| formula | system | functional | remark | Fermi-contact term A_iso for O-17, atom of highest spin density, q = -1 [MHz] |
|---|---|---|---|---|
| interstitial O near the a-HfO₂/a-In₂O₃ interface | interface 2, depth 3.0 Å into a-HfO₂, CN(Hf) = 3 and CN(O) = 1 for charge 0, CN(Hf) = 3 for charge -2 | HSE06 | one site in one model; this method missed its lab check | -68.2 |